DFT results

r²SCAN predicts that Sc$_{4}$TiIn$_{3}$ in I4/mmm, no. 139 has a nearest neighbours (Sc–In) of 3.01 Å and a nearest neighbours (Sc–Ti) of 3.06 Å.
r²SCAN gives Y3Mg2Al in P-3m1 a nearest neighbours (Y–Mg) of 3.20 Å and a nearest neighbours (Y–Al) of 3.21 Å.
r²SCAN gives La6C2O2N in C2/m a nearest neighbours (La–N) of 2.50 Å, a nearest neighbours (La–C) of 2.53 Å and a nearest neighbours (La–O) of 2.63 Å.
r²SCAN predicts that Fe3Ni6Cu in P21/m has a nearest neighbours (Fe–Ni) of 2.38 Å, a nearest neighbours (Ni–Ni) of 2.45 Å and a nearest neighbours (Ni–Cu) of 2.47 Å.
r2SCAN+U gives TiNbF6 in I4/mmm a nearest neighbours (Ti–F) of 1.93 Å and a nearest neighbours (Nb–F) of 2.03 Å.
r2SCAN+rVV10 gives ordered K$_{1.5}$Li$_{0.5}$NpTe$_{3}$ in C2/m, no. 12 a nearest neighbours (Np–Te) of 3.06 Å, a nearest neighbours (Li–Te) of 3.13 Å and a nearest neighbours (K–Te) of 3.46 Å.
r2SCAN+U+rVV10 gives CaMn$_{5}$Cl$_{12}$ in C2/m, no. 12 a nearest neighbours (Mn–Cl) of 2.54 Å and a nearest neighbours (Ca–Cl) of 2.70 Å.
r2SCAN+rVV10 gives Rb3Ca2Br6F in I4/mmm a nearest neighbours (Ca–F) of 2.15 Å, a nearest neighbours (Ca–Br) of 2.84 Å and a nearest neighbours (Rb–Br) of 3.32 Å.
r²SCAN gives filled skutterudite SrOs$_{4}$Sb$_{12}$ a nearest neighbours (Os–Sb) of 2.65 Å and a nearest neighbours (Sr–Sb) of 3.53 Å.
r²SCAN gives YRh6Sb4 in P-6m2 a nearest neighbours (Rh–Sb) of 2.56 Å and a nearest neighbours (Y–Sb) of 3.20 Å.
r²SCAN predicts that Sr$_{6}$NiZn in Amm2, no. 38 has a nearest neighbours (Ni–Zn) of 2.36 Å, a nearest neighbours (Sr–Ni) of 3.03 Å, a nearest neighbours (Sr–Zn) of 3.18 Å and a nearest neighbours (Sr–Sr) of 3.99 Å.
r²SCAN gives Na$_{3}$TcN$_{3}$ in P2$_{1}$/c, no. 14 a nearest neighbours (Tc–N) of 1.76 Å and a nearest neighbours (Na–N) of 2.32 Å.
r²SCAN predicts that Y$_{5}$MgCu$_{4}$ in P4/mmm, no. 123 has a nearest neighbours (Y–Cu) of 2.96 Å and a nearest neighbours (Y–Mg) of 3.38 Å.
r²SCAN gives CaYPt$_{2}$Ga$_{2}$ in P-3m1, no. 164 a nearest neighbours (Pt–Ga) of 2.53 Å, a nearest neighbours (Y–Pt) of 3.03 Å and a nearest neighbours (Ca–Ga) of 3.19 Å.
r²SCAN gives Ti$_{3}$Nb$_{3}$Ge$_{2}$ in R32, no. 155 a nearest neighbours (Ti–Nb) of 2.55 Å and a nearest neighbours (Ti–Ge) of 2.83 Å.
r²SCAN predicts that SrAlSi2 in P-3m1 has a nearest neighbours (Al–Si) of 2.49 Å, a nearest neighbours (Si–Si) of 2.49 Å and a nearest neighbours (Sr–Si) of 3.15 Å.
r²SCAN predicts that Ca6Ag2S in P21/c has a nearest neighbours (Ca–S) of 2.76 Å and a nearest neighbours (Ca–Ag) of 3.08 Å.
r2SCAN+rVV10 gives InSn$_{2}$Sb$_{3}$ in I4/mmm, no. 139 a nearest neighbours (In–Sb) of 3.03 Å and a nearest neighbours (Sn–Sb) of 3.03 Å.
r²SCAN gives Li2SrMgCl6 in R3 a nearest neighbours (Li–Cl) of 2.44 Å, a nearest neighbours (Mg–Cl) of 2.52 Å and a nearest neighbours (Sr–Cl) of 2.84 Å.
r²SCAN predicts that V$_{2}$CrPt$_{8}$ in C2/m, no. 12 has a nearest neighbours (V–Pt) of 2.64 Å and a nearest neighbours (Cr–Pt) of 2.73 Å.
r²SCAN gives Na2Li2CeO4 in C2/m a nearest neighbours (Li–O) of 1.90 Å, a nearest neighbours (Ce–O) of 2.19 Å and a nearest neighbours (Na–O) of 2.43 Å.
r²SCAN gives Ti2TeS2 in P21/m a nearest neighbours (Ti–S) of 2.41 Å and a nearest neighbours (Ti–Te) of 2.73 Å.
r²SCAN predicts that Ba$_{2}$GaGe in Amm2, no. 38 has a nearest neighbours (Ga–Ge) of 2.67 Å, a nearest neighbours (Ba–Ge) of 3.46 Å and a nearest neighbours (Ba–Ga) of 3.47 Å.
r²SCAN predicts that LaPtAl5 in P4/mmm has a nearest neighbours (Pt–Al) of 2.59 Å, a nearest neighbours (Al–Al) of 2.74 Å and a nearest neighbours (La–Al) of 3.09 Å.
r²SCAN predicts that K2Pt(NO2)3Cl3 in P21/m has a nearest neighbours (N–O) of 1.21 Å, a nearest neighbours (Pt–N) of 2.06 Å, a nearest neighbours (Pt–Cl) of 2.38 Å and a nearest neighbours (K–O) of 2.78 Å.
r2SCAN+U gives RaCeBr$_{4}$ in C2/c, no. 15 a nearest neighbours (Ce–Br) of 3.15 Å and a nearest neighbours (Ra–Br) of 3.40 Å.
r²SCAN predicts that ScPdSi$_{2}$ in Cmcm, no. 63 has a nearest neighbours (Si–Si) of 2.33 Å, a nearest neighbours (Pd–Si) of 2.34 Å and a nearest neighbours (Sc–Si) of 2.84 Å.
r²SCAN gives Ag$_{3}$In(IO$_{3}$)$_{6}$ in P-1, no. 2 a nearest neighbours (I–O) of 1.80 Å, a nearest neighbours (In–O) of 2.11 Å and a nearest neighbours (Ag–O) of 2.32 Å.
r2SCAN+rVV10 predicts that ordered Cs$_{1.5}$Rb$_{1.5}$Bi in P3m1, no. 156 has a nearest neighbours (Rb–Bi) of 3.73 Å, a nearest neighbours (Cs–Cs) of 3.89 Å and a nearest neighbours (Cs–Rb) of 3.92 Å.
r²SCAN gives Ni$_{3}$Pt$_{4}$Zn$_{2}$ in C2/m, no. 12 a nearest neighbours (Ni–Ni) of 2.54 Å, a nearest neighbours (Ni–Zn) of 2.58 Å and a nearest neighbours (Ni–Pt) of 2.60 Å.
r2SCAN+rVV10 gives CuAl$_{2}$Se$_{3}$I in Cm, no. 8 a nearest neighbours (Al–Se) of 2.38 Å, a nearest neighbours (Cu–Se) of 2.40 Å and a nearest neighbours (Al–I) of 2.52 Å.
r2SCAN+U gives Mn$_{6}$O$_{7}$F$_{5}$ in P1, no. 1 a nearest neighbours (Mn–O) of 1.82 Å and a nearest neighbours (Mn–F) of 1.96 Å.